Q: What does r²SCAN give for an O atom (bonded to 3 In and 1 Zn; 2.88 Å from the defect) at interstitial H (charge +1; as a hydroxyl; nearest metals In at 2.5 Å, In at 2.5 Å, In at 2.6 Å, In at 3.1 Å and Ga at 3.3 Å) in amorphous InGaZnO_x (In/Ga/Zn molar ratio 3/2/1) (remark: not checked against measurements; a learned potential made the glass; without the cell's charged background, about 0.2 eV higher per unit of positive charge; with the core hole its sign may differ)?
A: The initial-state O 1s core-level binding energy shift relative to the O average in the defect-free film is 0.33 eV and the initial-state contribution to the O 1s binding energy shift, referenced to the same atom with no defect present is 0.07 eV.

Task: estimate the HSE06 result for a missing N atom complexed with substitutional S on the N site (VN–SN) in AlN (aluminum nitride) (charge -1, spin 1/2, about C1 symmetry, nucleus: Al with 2 N at 1.97 to 2.00 Å, 1 S at 2.33 Å and 1 Al at 2.45 Å, 2.81 Å from the atom with the most spin) (remark: the isotropic part lacks core polarization).
Answer: a$_{iso}$(²⁷Al) -27.4 MHz and b(²⁷Al) = (A$_{∥}$ − A$_{iso}$)/2 12.0 MHz

Q: What does PBEsol give for the Ruddlesden-Popper phase Sr$_{5}$Ti$_{4}$O$_{13}$ ((001) film at 0% biaxial strain, space group Ccc2, the ideal Ruddlesden-Popper cell's axes a ≤ b) (remark: the same calculation in r2SCAN+rVV10 missed its lab check; functionals disagree on whether it's polar; the cell is polar, so this may be a frozen ferroelectric's response; r2SCAN+rVV10 missed a lab check of how strain shifts anatase's soft mode)?
A: The soft-mode fraction of the ionic dielectric constant along c is 0.27.

Task: estimate the r2SCAN+rVV10 on rev-vdW-DF2 geometries result for an ordered monolayer of the amine C8H19N (R-NH2 → RNH2*, R = octyl) on bare Ta(110) (5.21 molecules per nm², 2 per cell) (remark: this kind of calculation missed its lab check; such changes were mostly too negative).
Answer: coating-induced work function change -3.25 eV

Q: What does LAK on r2SCAN geometries give for In-doped GaP (F-43m, 7.7×10²⁰ cm⁻³, 3.12% of Ga sites substituted) (periodic array of neutral dopants, at the undoped r2SCAN lattice, no spin-orbit coupling) (remark: not checked against measurements)?
A: The calculated host E$_{g}$ without dopants is 2.245 eV and the calculated E$_{g}$ between filled and empty bands (doped supercell, sampled k-points) is 2.242 eV.

Q: What does HSE06 give for substitutional Nb on the Hf site complexed with substitutional In on the Hf site (NbHf–InHf) in m-HfO$_{2}$ (in its lowest form at each charge) (remark: the supercell may bias an open shell's anisotropy; its two charges lie on unlike sites or axes; not checked against measurements)?
A: The thermodynamic transition level ε(0/-1) relative to the valence band maximum at a hydrostatic volumetric strain of -1.5% is 4.062 eV, the thermodynamic transition level ε(0/-1) relative to the valence band maximum at a hydrostatic volumetric strain of +1.5% is 3.956 eV, the (0/-1) charge transition level above the VBM at -2% biaxial strain in the (001) plane is 4.193 eV, the (0/-1) charge transition level above the VBM at +2% biaxial strain in the (001) plane is 3.870 eV, the thermodynamic transition level ε(0/-1) relative to the valence band maximum, uniaxial stress along [100] giving -1% strain is 4.054 eV and the thermodynamic transition level ε(0/-1) relative to the valence band maximum, uniaxial stress along [100] giving +1% strain is 3.944 eV.

Q: What does r2SCAN on HSE06 geometries give for substitutional N on the O site complexed with substitutional Cu on the Zn site (NO–CuZn) in ZnO (zinc oxide) (charge +3, spin 1/2, about Cs symmetry, nucleus: N with 1 O at 1.25 Å and 1 Cu at 1.88 Å, part of the defect and with the most spin) (remark: may be spin-contaminated)?
A: The quadrupolar coupling constant C$_{Q}$ for nitrogen-14 is -3.08 MHz and the local spin population from Voronoi analysis is 0.840 electrons.

Q: What does PBEsol ΔSCF on r2SCAN+rVV10 geometries give for a surface Ge atom (bonded to 3 Ge, and to C of the adsorbate; 0.6 Å below the adsorbate-free surface's top heavy atom) beside intact adsorbed pyrrole on unpassivated germanium (100) in the p(2×2) tilted-dimer structure (coverage 0.78 per nm²) (remark: a 3p hole stands in for the 3d one)?
A: The Ge 3d5/2 core ionization energy (relative to the vacuum level of the surface with no adsorbate, calibrated using one experimental peak) is 34.08 eV and the ΔBE(Ge 3d5/2) vs. the substrate peak is 0.25 eV.

Task: estimate the r²SCAN result for Mg-for-Si substitution at the β-Si$_{3}$N$_{4}$(0001)/Si-terminated CoSi$_{2}$(111) CSL interface (most stable site, one solute atom per 0.49 nm², matched at 4:1 surface cells, rotated by 0°, Si3N4 strained by -1.2% and -1.2%) (remark: an idealized interface, with no sites tried inside the Si3N4).
Answer: smallest Mg-N spacing around the Mg solute 1.93 Å, smallest Mg-Co spacing around the Mg solute 2.41 Å, smallest Mg-Si spacing around the Mg solute 2.59 Å, net Bader charge of the Mg solute 1.62 e and Voronoi cell volume of the Mg solute 15.4 Å^3

Q: What does r2SCAN with half a core hole give for an O atom (neighbours Zn at 1.90 Å (which has 3 O), Zn at 1.92 Å (4 O), Zn at 2.01 Å (4 O), Zn at 2.04 Å (4 O); 2.4 Å from the defect) at an O vacancy (charge +2; the missing O was bonded to 4 Zn; nearest metals Zn at 1.9 Å, Zn at 2.3 Å, Zn at 2.3 Å, Zn at 2.6 Å and Zn at 3.1 Å) in amorphous In-Zn oxide (In:Zn = 1:5) (1 eV broadening, energy scale calibrated to ZnO's measured peak) (remark: such values missed their lab check; a learned potential made the glass)?
A: The photon energy at which the O K-edge absorption cross section first reaches 0.25 Mb is 531.61 eV, the centre of gravity of the oxygen K-edge X-ray absorption spectrum over 528–548 eV is 539.14 eV, the energy of the 1st of 3 peaks in the oxygen K-edge X-ray absorption spectrum is 534.9 eV, the hν at the 2nd of 3 O K-edge absorption maxima is 540.5 eV and the oxygen K-edge NEXAFS peak position (3rd peak out of 3) is 542.5 eV.

Q: What does optB86b-vdW give for a 6-layer stack of MoS2 in AbA BcB AbA BcB CaC BcB stacking (sites lettered from the bottom, anions in capitals) (remark: not checked against measurements)?
A: The interlayer distance between the facing atomic planes of layers 1 and 2 from the bottom is 3.037 Å, the interlayer distance between the facing atomic planes of layers 2 and 3 from the bottom is 3.036 Å, the interlayer distance between the facing atomic planes of layers 3 and 4 from the bottom is 3.036 Å, the interlayer distance between the facing atomic planes of layers 4 and 5 from the bottom is 3.035 Å and the interlayer distance between the facing atomic planes of layers 5 and 6 from the bottom is 3.037 Å.

Task: estimate the HISS result for substitutional In complexed with substitutional Ga (InSi–GaSi) in Si (net spin 1 μB at charge -1 and 0 μB at charge -2) (remark: the pair isn't bound at some charges).
Answer: configuration coordinate displacement ΔQ for the -1/-2 transition 1.70 amu^½ Å and peak atomic displacement for the -1/-2 charge-state pair 0.10 Å

Q: What does HSE06 ΔSCF on r2SCAN geometries give for an O atom (neighbours Ga at 1.90 Å (which has 4 O), Ga at 1.94 Å (5 O), Ga at 2.06 Å (5 O), Ga at 2.13 Å (5 O); 3.66 Å from the defect) at interstitial H (charge -1; as H on metal; nearest metals Ga at 1.6 Å, Ga at 1.6 Å, Ga at 2.5 Å, Ga at 3.1 Å and Ga at 3.3 Å) in amorphous InGaZnO_x (In/Ga/Zn molar ratio 1/4/1) (remark: not checked against measurements; a learned potential made the glass; usually not the lowest form at this charge; includes a lasting rearrangement of the glass; without the cell's charged background, about 0.2 eV higher per unit of positive charge)?
A: The O 1s binding energy relative to the average for oxygen in the defect-free film is 0.44 eV.

Task: estimate the r²SCAN result for a Zn atom (bonded to 4 O; 3.86 Å from the defect) at an O vacancy holding one H (charge +1; as H on metal; the missing O was bonded to 4 Zn; nearest metals Zn at 1.7 Å, Zn at 2.0 Å, Zn at 2.2 Å, Zn at 2.7 Å and Zn at 3.2 Å) in a-GaZnO (Ga:Zn = 1:2) (remark: not checked against measurements; a learned potential made the glass; without the cell's charged background, about 0.2 eV higher per unit of positive charge; with the core hole its sign may differ).
Answer: initial-state Zn 1s core-level binding energy shift relative to the Zn average in the defect-free film 0.21 eV and initial-state contribution to the Zn 1s binding energy shift, referenced to the same atom with no defect present -0.01 eV

Q: What does r2SCAN+rVV10 give for Pd_3 cluster on the clean InP(110) surface (lowest form found, including any reaction with the surface) (remark: this method missed its lab check; an atom lies within the surface; includes the cost of raising sunken adatoms to the surface; it reacts with the surface, and a lower structure may well be missing)?
A: The binding energy per atom relative to isolated adatoms (positive = bound) is 0.24 eV.

Q: What does r2SCAN+rVV10 give for single Zn atom on unsupported 1H-phase WSe$_{2}$ monolayer with a pore left by removing one W and its full shell of six Se (where it lands) (remark: this method missed its lab check)?
A: The out-of-plane distance from the center plane of the sheet is 0.00 Å.

Task: estimate the RPBE on r2SCAN+rVV10 geometries result for one Pb atom on a substrate-free 1T-PtS$_{2}$ single layer with an isolated S vacancy in the upper atomic plane of S (remark: the same calculation in r2SCAN+rVV10 missed its lab check; may not be converged).
Answer: E$_{TS}$ − E$_{free}$ atom for penetration through the sheet -0.03 eV and energy of the penetration transition state referenced to the adatom on the pristine sheet 1.02 eV

Task: estimate the r²SCAN result for an In atom (bonded to 6 O; 3.52 Å from the defect) at an O vacancy (charge 0; the missing O was bonded to 1 In and 2 Ga; nearest metals Ga at 1.5 Å, In at 2.1 Å, Ga at 2.1 Å, In at 3.0 Å and In at 3.5 Å) in a-InGaO (In:Ga = 2:1) (remark: such values missed their lab check, which had only other elements; a learned potential made the glass).
Answer: C_Q(¹¹⁵In) 175 MHz and quadrupolar asymmetry 0.29

Q: What does rev-vdW-DF2//r2SCAN+rVV10 give for the etch step (*O)SiCl3 + HCl(g) + H2O(g) → *OH + H2O(g) + SiCl4(g) (HCl breaking the last Si-O back bond, with H2O as the proton's relay; once the site has reacted with 1 HCl) on α-quartz SiO$_{2}$(0001) surface with 9.7 geminal OH groups per nm² (1.44 nm² cell) (remark: r2SCAN+rVV10 missed its lab check on barriers; a higher saddle may lie on the way; a proton is already shared or passed in the adsorbed state)?
A: The reaction barrier measured from the adsorbed initial state is 1.35 eV.

Q: What does harmonic transition-state theory on optB88-vdW//rev-vdW-DF2 give for the reaction Ru(cod)(CO)3* → Ru(cyclo[CCH2CH2CHCHCH2CH2CH])(CO)3* + H* on Ru(0001) precovered with 10.1 H per nm² (1.59 nm² cell, cod: 1,5-cyclooctadiene) (remark: the same calculation in rev-vdW-DF2 missed its lab check on clean surfaces' barriers; the barrier may be far too high, as the path may not begin at the reactant's lowest pose; the search may have missed a lower arrangement of the layer; only an estimate, as no saddle converged; may be too fast, as any rise to the separated fragments isn't counted)?
A: The base-10 logarithm of the reaction probability per incident gas molecule at 300 °C, if not blocked by the layer is 0.0.

Task: estimate the DD-PBE0 on HSE06 geometries result for substitutional Zn on the Si site (ZnSi) in β-SiC (3C polytype, charge 0, spin 1, about C3v symmetry, nucleus: Si with 4 C at 1.84 to 1.90 Å, 3.74 Å from the atom with the most spin, mean of 3 alike).
Answer: local spin population from Voronoi analysis 0.005 electrons

Q: What does HSE06 on r2SCAN geometries give for an O atom (bonded to 3 Ga; 3.00 Å from the defect) at interstitial H (charge -1; as a hydroxyl; nearest metals Ga at 2.4 Å, Ga at 2.4 Å, Ga at 2.9 Å, Ga at 3.3 Å and Ga at 3.4 Å) in amorphous form of Ga$_{2}$O$_{3}$ (remark: such values missed their lab check; a learned potential made the glass; metals trap two of the electrons; includes a lasting rearrangement of the glass)?
A: The C_Q(¹⁷O) is 4.56 MHz.

Task: estimate the r²SCAN result for an O atom (bonded to 3 In and 1 Ga; to 2 In and 1 Ga without the defect; 3.84 Å from the defect) at interstitial H (charge -1; as a hydroxyl; nearest metals In at 2.4 Å, Ga at 2.6 Å, In at 2.8 Å, Ga at 3.1 Å and Ga at 3.3 Å) in a-InGaO (In:Ga = 1:1) (remark: such values missed their lab check; a learned potential made the glass; metals trap two of the electrons, and in HSE06 such forms are almost never as stable as charge +1).
Answer: C_Q(¹⁷O) 2.73 MHz and quadrupolar asymmetry 0.17

Task: estimate the G0W0@ωB97X-D3(BJ)//ωB97X-D3(BJ) result for gaseous Ir(C5Me5) (name: (pentamethylcyclopentadienyl)iridium) (remark: not checked against measurements; a ground state's spin is unsure).
Answer: IE of occupied level 1, numbered from the top with degenerate levels merged 5.8 eV, IE of occupied level 2, numbered from the top with degenerate levels merged 6.0 eV, IE of occupied level 3, numbered from the top with degenerate levels merged 6.9 eV, IE of occupied level 4, numbered from the top with degenerate levels merged 7.2 eV, IE of occupied level 5, numbered from the top with degenerate levels merged 7.5 eV and IE of occupied level 6, numbered from the top with degenerate levels merged 7.9 eV